compound & space group & system & functional & remark & result \\
\hline
GaAl2PAs2 & Imm2 & (010) surface, 18.0 Å film & LAK & - & VBM depth below vacuum 5.63 eV \\
Fe$_{3}$Mn & Cmmm & Co$_{Mn}$ center, 25% Co & DFT (PBE) & doubtful & lattice parameter along the a axis 2.833 Å; unit cell dimension b 4.005 Å; c-axis length 8.058 Å; average distance from the dopant site to its 8 nearest neighbors 2.454 Å; volumetric strain based on volume per atom 1.500 % \\
AgAu & R$\bar{3}$m & V$_{Ag}$ (q = 0) center, 32-atom cell & DFT-LDA & - & DOS within ~0.4 eV of E$_{F}$ 0.275 states/eV per atom \\
Mo$_{2}$W$_{2}$SSe$_{7}$ & P3m1 & S$_{Se}$ (q = 0) center (site 2 of 7), 36-atom cell, from the pure elements & SevenNet-l3i5+D3(BJ) (machine-learned potential) & - & ΔE$_{f}$ -0.46 eV \\